Calculated properties

| compound | space group | case | method | remark | result |
|---|---|---|---|---|---|
| monoclinic zirconium(IV) oxide | P2_1/c | substitutional Nb on the Zr site paired with substitutional Si on the Zr site, in its lowest form at each charge | DD-r2SCAN | not checked against measurements | V_rel (q = 0) 0.5 Å^3 |
| beta-trisilicon tetranitride | - | substitutional Ti on the Si site paired with a vacant N site, on the N site with 3 Si neighbours at a mean 1.73 Å, net spin 0 μB at charge +1 and 1 μB at charge 0 | DD-r2SCAN + one-dimensional multiphonon theory with HSE06 coupling | depends on where the coupling is taken; such values missed their lab check badly, and real capture can be far faster | direct MPE hole capture cross section at 300 K (initial charge 0) 2.6e-20 cm² |
| (CH3)2NNH2 on Ru(0001) at an initial Cp coverage of 1.9 nm⁻² | - | 1.59 nm² cell | rev-vdW-DF2 | this method missed its lab check on clean surfaces; the clean surface's cell may differ in width | change in adsorbate binding energy from the clean surface (positive = weakened, negative = strengthened) 0.53 eV |
| reaction 5 MoH2Cp2(g) + 3 SiCl4(g) + 28/3 H2(g) → Mo5Si3(s) + 50/3 CH3CCH(g) + 12 HCl(g) | - | - | RPBE//rev-vdW-DF2 | this method missed its lab check, putting depositions too far uphill | electronic energy of reaction 22.37 eV; Δ_rG at 200 °C, p_i = 1 bar for every gas 10.93 eV; Δ_rG at 300 °C, p_i = 1 bar for every gas 8.50 eV; Δ_rG at 400 °C, p_i = 1 bar for every gas 6.10 eV |
| alpha-quartz silicon(IV) oxide | P3_221 | substitutional Mg on the Si site paired with substitutional N on the O site, in its lowest form at each charge | DD-r2SCAN | the supercell may bias an open shell's anisotropy; not checked against measurements | P_min (q = 0), lowest principal value of the elastic dipole tensor P_ij (P > 0 for expansion) -21.5 eV; intermediate eigenvalue of the elastic dipole tensor in charge state 0 (positive for lattice expansion) -0.1 eV; maximum eigenvalue of the elastic dipole tensor P_ij for q = 0 (positive = expansive) 14.3 eV |
| TiTaN2 | I4_1/amd | migration of the In_N–Va_N pair, an ordered alloy | r²SCAN | this method missed its lab check | activation energy of diffusion at a fixed vacancy concentration 1.74 eV |
| N at the fcc Cu Σ7(111) twist grain boundary | - | most stable interstitial site, one solute atom per 1.16 nm² | r²SCAN | this method missed its lab check | ΔE_seg from a bulk Cu interstitial site (negative = attractive) -0.66 eV |
| gas-phase dissociative ionization e⁻ + Ni(CO)(PMe3) → Ni(PMe3) + CO⁺ + 2 e⁻ | - | - | CCSD(T)//ωB97X-D3(BJ) | not checked against measurements; some of this molecule's thresholds have a large triples correction; a ground state's spin is unsure | thermodynamic energy threshold E_thr at 0 K 16.27 eV |
| tetragonal phase of ZrO2 (space group P42/nmc) with Al substituting 12.5% of cation sites, charge-compensating vacancies on 3.12% of O sites, and the dopants grouped together on neighbouring sites | - | stress-free, Zr28Al4O62 cell | r2SCAN+rVV10 | not checked against measurements | smallest pseudocubic lattice constant 5.058 Å; pseudocubic lattice parameter b_pc, with a_pc ≤ b_pc ≤ c_pc 5.060 Å; largest pseudocubic lattice parameter 5.184 Å |
| beta-gallium sesquioxide | - | substitutional Mo on the Ga site, charge 0, spin 3/2, on the Ga site with 6 O at a mean 2.00 Å, about Cs symmetry, nucleus: Ga with 4 O at 1.83 to 1.86 Å, 3.33 Å from the atom with the most spin | r2SCAN on HSE06 geometries | - | ⁶⁹Ga quadrupolar coupling constant C_Q 18.0 MHz; N↑ − N↓ in the atom's Voronoi cell 0.005 electrons |
| antipolar Pbca-Hf0.75Zr0.25O2 with 6.25% of the host cations replaced by gallium and 1.56% of the oxygen sites left vacant to compensate | - | stress-free, one quasi-random Hf23Zr7Ga2O63 cell | r2SCAN+rVV10 | - | effective coordination number (ECN) of O 3.4; average bond length l_av of O 2.122 Å |
| RuTi | Pm-3m | substitutional Cr on the Ru site | r²SCAN | not checked against measurements | dissolution energy of Cr with elemental bulk Cr and Ru as reference states 1.61 eV |
| zinc monoxide | P6_3mc | wurtzite structure, in tension along [10-11], other stresses relaxed | r²SCAN | - | smallest zinc–oxygen separation at maximum stress between atoms that were neighbours at zero strain 1.96 Å; longest Zn-O distance at maximum stress among pairs that are neighbours in the undeformed lattice 2.13 Å |
| hafnium zirconate | Pc | substitutional La on the Zr site paired with substitutional Ta on the Hf site, polar orthorhombic phase, Hf and Zr in alternate (001) planes, charge -1, spin 1/2, about C1 symmetry, nucleus: O with 1 Ta at 2.05 Å, 1 Zr at 2.15 Å and 1 Hf at 2.17 Å, 2.05 Å from the atom with the most spin | r2SCAN on HSE06 geometries | in a test radical the isotropic part was over 25% off the all-electron value | isotropic part of the ¹⁷O hyperfine tensor -0.32 MHz; anisotropic part b of the ¹⁷O hyperfine interaction (A∥ = a_iso + 2b) -3.17 MHz |
| Cl-terminated Ge(100)-(2×1) (one Cl per dimer atom) | - | surface Ge atom (bonded to 2 Ge, and to 2 O of the adsorbate; 3.6 Å below the adsorbate-free surface's top heavy atom) beside reacted RuO4 (inserted into a surface bond), coverage 0.78 per nm² | HSE06 ΔSCF on r2SCAN+rVV10 geometries | its lab check passed, but had no case like this; a 3p hole stands in for the 3d one; other products may be lower | Ge 3d5/2 core-level binding energy (CLBE, from the surface's pre-adsorption vacuum level, aligned to one measured peak) 36.40 eV; Ge 3d5/2 relative binding energy (substrate line set to zero) 1.04 eV |
| As vacancy near the pseudomorphic In0.5Al0.5As/In0.5Ga0.5As(001) interface | - | 0.7 Å into the In0.5Ga0.5As from interface 1, at a site bonded to 1 Al + 1 Ga + 2 In | r²SCAN | one site in one model; shallow levels aren't counted | q (E_VBM ≤ E_F ≤ E_CBM, In0.5Ga0.5As) 1 e |
| hydroxylated α-Al2O3(0001) surface with 15.3 bridging OH groups per nm² | - | C atom (in a molecule with no bond to the surface; bonded to N and 2 C; C-N 1.37 Å, C-C 1.40 to 1.41 Å) of intact adsorbed benzotriazole, coverage 0.73 per nm² | HSE06 ΔSCF on r2SCAN+rVV10 geometries | its lab check passed, but had no case like this | C 1s core-level binding energy (CLBE, from the surface's pre-adsorption vacuum level, aligned to one measured peak) 290.12 eV |
| cleavage of MoF5* into MoF4* + F* on a tetragonal MoSi2(112) slab terminated by Si and pre-covered by 3.2 N(CH3)2 per nm² | - | 1.24 nm² cell | harmonic transition-state theory on r2SCAN+rVV10//rev-vdW-DF2 | the same calculation in rev-vdW-DF2 missed its lab check on clean surfaces' barriers; no saddle, as the path falls straight to the products; may be too fast, as any rise to the separated fragments isn't counted; further bonds break past the saddle | log10(s_r) at 300 °C, with s_r the reactive sticking coefficient without blocking by the layer 0.0 |
| amorphous In-Ga oxide (In:Ga = 2:1) | - | O atom (neighbours Ga at 1.88 Å (which has 4 O), In at 2.27 Å (5 O), In at 2.28 Å (6 O), In at 2.30 Å (6 O)), defect-free, quenched sample 5 | HSE06 ΔSCF on r2SCAN geometries | not checked against measurements; a learned potential made the glass | O 1s BE shift vs. mean O BE of the defect-free film 0.49 eV |
| aqueous-phase reaction of F⁻ with Si(SiH3)(OH)2-SiH3 (Si cluster model) that breaks the Si-Si bond | - | 1 further explicit water, etchant at 1 mol/L, associative path | ωB97M-V/SMD//B3LYP-D4 | this method missed its lab check; with so few waters the barrier may be far off | gas-phase electronic energy component of the Gibbs free energy of activation at 25 °C 4.2 kJ mol⁻¹; continuum solvation contribution to the Gibbs energy of activation at 25 °C 7.8 kJ mol⁻¹; zero-point component ΔE_ZPE of the Gibbs activation energy at 25 °C 1.1 kJ mol⁻¹; thermal enthalpy contribution to the Gibbs free energy of activation at 25 °C -1.6 kJ mol⁻¹; ΔG‡ − ΔH‡ at 25 °C (entropic term, −TΔS‡) 4.3 kJ mol⁻¹ |
| aluminium nitride | - | substitutional Cr on the Al site, charge -2, spin 5/2, about C3v symmetry, nucleus: Al with 4 N at 1.81 to 1.92 Å, 3.09 Å from the atom with the most spin, mean of 6 alike | PBEsol on HSE06 geometries | - | ²⁷Al nuclear quadrupole coupling constant (NQCC) -6.86 MHz; N↑ − N↓ in the atom's Voronoi cell 0.040 electrons |
| wurtzite GaN with Mg on 16.7% of the cation sites and Sn on 16.7% of the cation sites | - | stress-free, one quasi-random Ga32Mg8Sn8N48 cell, uniform polarization reversal through the layered hexagonal structure | r2SCAN+rVV10 | - | volume per cation site (TS) 23.41 Å^3; axial ratio c/a at the transition state 1.364; computed E_g (at the transition state) 1.0 eV |
| lone Al adatom on stepped Pd(111) at the B step (triangular microfacet) | - | - | r2SCAN+rVV10 | this method missed its lab check on barriers; the adatom is metastable, as it's lower once it enters or rearranges the surface; the slab's magnetism may be an artefact | upper-terrace diffusion barrier (hopping) 0.175 eV; activation energy for adatom hopping along the foot of the step 0.327 eV; step-edge crossing barrier for a downward hop, referenced to the adatom at the upper edge 0.624 eV; excess energy of the hop-down transition state over the terrace-hop transition state 0.489 eV; interlayer diffusion barrier by the exchange (push-out) mechanism, from the upper step edge 0.100 eV; ESB for descent by exchange (descent transition state relative to terrace transition state) -0.036 eV |
| rutile germanium(IV) oxide | - | substitutional Al on the Ge site paired with substitutional Ga on the Ge site, charge 0, spin 1, about Cs symmetry, nucleus: Al with 6 O at 1.84 to 2.00 Å, part of the defect, 2.0 Å from the atom with the most spin | HSE | - | ²⁷Al nuclear quadrupole coupling constant (NQCC) -4.67 MHz; quadrupolar asymmetry parameter η_Q 0.67; N↑ − N↓ in the atom's Voronoi cell -0.007 electrons; s contribution to the site's PAW-sphere spin magnetisation -0.002 electrons; PAW-sphere p spin population of the atom -0.004 electrons; d-projected spin magnetization within the atom's PAW sphere -0.002 electrons |